DFT results

We ran AM05 on Cl incorporated on the Se sublattice (Cl_Se) in YScSe2 (yttrium scandium selenide) (R-3m) (substituted fraction x = 1/14) and found that its electronic density of states near the Fermi level (within about 0.4 eV) is 0.583 states/eV per atom.

When Li2Ga22Ge3 (lithium gallium germanide) (P1) (closely spaced dopants) is calculated with HSE06 (remark: doubtful), the electronic density of states near the Fermi level (within about 0.4 eV) is 0.285 states/eV per atom.

We ran r²SCAN+rVV10 on Ga incorporated on the Ge sublattice (Ga_Ge) in hexagonal MnCoGe (P6_3/mmc) (substituted fraction x = 1/12) and found that its electronic density of states near the Fermi level (within about 0.4 eV) is 0.479 states/eV per atom, its spin polarization around the Fermi energy is -6.78 %, its cell spin magnetic moment is 51.6 μ_B and its maximum atom-resolved spin moment is 3.643 μ_B.

We ran r2SCAN on intermetallic TaNb2Mo9 (Immm) and found that its electronic density of states near the Fermi level (within about 0.4 eV) is 0.492 states/eV per atom, its modulus of rigidity (Hill average) is 109.5 GPa, its polycrystalline Young's modulus (Hill) is 287.0 GPa, its energy of mixing ΔE_mix (reference states: NbMo3 and TaMo3, both in space group Fm-3m) is -0.101 meV/atom, its Voigt-Reuss-Hill Poisson ratio ν_VRH is 0.310 and its polycrystalline P-wave velocity is 6.138 km s⁻¹.

When Hf2Mn3Ge (hafnium manganese germanide) (P6_3/mmc) is calculated with HISS, the electronic density of states near the Fermi level (within about 0.4 eV) is 0.412 states/eV per atom, the spin polarization around the Fermi energy is -26.87 % and the maximum atom-resolved spin moment is 3.546 μ_B.

We ran r2SCAN on the neutral B interstitial (B_i) in intermetallic Ta3Ru4Cu (Pmmm) (32 atoms per supercell) and found that its electronic density of states near the Fermi level (within about 0.4 eV) is 0.507 states/eV per atom.

We ran rev-vdW-DF2 on Sn3S2SeTe3 (R3) and found that its electronic density of states near the Fermi level (within about 0.4 eV) is 0.451 states/eV per atom.

We ran HISS on Ir incorporated on the Al sublattice (Ir_Al) in NiAs-type aluminium phosphide (x_Ir = 6.25%) and found that its electronic density of states near the Fermi level (within about 0.4 eV) is 0.066 states/eV per atom.

We ran r2SCAN on Au substituting for Ru (site 4 of 4) in TaNbRu4Rh2 (Pmm2) (1 in 16) and found that its electronic density of states near the Fermi level (within about 0.4 eV) is 0.837 states/eV per atom.

We ran AM05 on Pb incorporated on the Sn sublattice (Pb_Sn) in intermetallic Nb6FeSn2 (P31m) (substituted fraction x = 1/6) and found that its electronic density of states near the Fermi level (within about 0.4 eV) is 0.818 states/eV per atom.

We ran HSE12s on Mo2 Re2 S5 Te3 (Pm) and found that its electronic density of states near the Fermi level (within about 0.4 eV) is 0.330 states/eV per atom.

When Sb incorporated on the Al sublattice (Sb_Al) (site 1 of 3) in intermetallic WAl5 (P6_322) (substituted fraction x = 1/30) is calculated with HSE06, the electronic density of states near the Fermi level (within about 0.4 eV) is 0.191 states/eV per atom.

When Cl1 Cs2 I5 Nb1 (I4mm) is calculated with mBEEF, the electronic density of states near the Fermi level (within about 0.4 eV) is 0.709 states/eV per atom.

We ran r²SCAN+D3(BJ)-ATM on Bi incorporated on the Si sublattice (Bi_Si) (site 2 of 2) in C8 Mo1 Si7 (I-4m2) (substituted fraction x = 1/14) and found that its electronic density of states near the Fermi level (within about 0.4 eV) is 0.165 states/eV per atom, its spin polarization around the Fermi energy is 2.63 %, its cell spin magnetic moment is 4.218 μ_B and its maximum atom-resolved spin moment is 1.159 μ_B.

When Hf5ZrZn2P2 (Cm) is calculated with PBEsol, the electronic density of states near the Fermi level (within about 0.4 eV) is 0.681 states/eV per atom and the energy of mixing ΔE_mix (reference states: Zr3ZnP and Hf3ZnP, both in space group Cmcm) is 0.748 meV/atom.

We ran HISS on Pd incorporated on the Ru sublattice (Pd_Ru) in intermetallic Ba2RuIrGa6 (Fm-3m) (substituted fraction x = 1/4) and found that its electronic density of states near the Fermi level (within about 0.4 eV) is 0.213 states/eV per atom.

When Ta6NbN7 (tantalum niobium nitride) (Amm2) is calculated with vdW-DF, the electronic density of states near the Fermi level (within about 0.4 eV) is 0.066 states/eV per atom.

We ran r2SCAN on a neutral Ge-site vacancy (V_Ge) (9-fold site) in Ti5Ge3 (titanium germanide) (Fmmm) (32 atoms per supercell) and found that its electronic density of states near the Fermi level (within about 0.4 eV) is 1.047 states/eV per atom.

We ran SG4 on a neutral Ag antisite on the Al site (Ag_Al) in intermetallic Ag5Al (P4/mmm) (24 atoms per supercell) and found that its electronic density of states near the Fermi level (within about 0.4 eV) is 0.296 states/eV per atom.

We ran r²SCAN-L on a neutral Mg-site vacancy (V_Mg) (next to 3 Hf, 3 Mg and 8 Pt) in intermetallic Mg2HfPt3 (P-3m1) (36 atoms per supercell) and found that its electronic density of states near the Fermi level (within about 0.4 eV) is 0.457 states/eV per atom.

When B incorporated on the C sublattice (B_C) (site 1 of 2) in ZrTi5C6 (zirconium titanium carbide) (C2/m) (substituted fraction x = 1/18) is calculated with PBEsol, the electronic density of states near the Fermi level (within about 0.4 eV) is 0.180 states/eV per atom.

We ran HSE06 on FePt2Ni (P4/mmm) (remark: doubtful: the run may have ended in a false, metastable or unconverged electronic or spin state) and found that its electronic density of states near the Fermi level (within about 0.4 eV) is 0.322 states/eV per atom, its spin polarization around the Fermi energy is -46.29 % and its maximum atom-resolved spin moment is 3.713 μ_B.

When Lu incorporated on the Y sublattice (Lu_Y) (site 2 of 2) in intermetallic LaY4Cu5 (P4/mmm) (substituted fraction x = 1/16) is calculated with r2SCAN, the electronic density of states near the Fermi level (within about 0.4 eV) is 0.688 states/eV per atom.

When a substitutional Hf dopant (Hf_Ir) in iridium (substituted fraction x = 1/27) is calculated with HSE06, the electronic density of states near the Fermi level (within about 0.4 eV) is 0.655 states/eV per atom.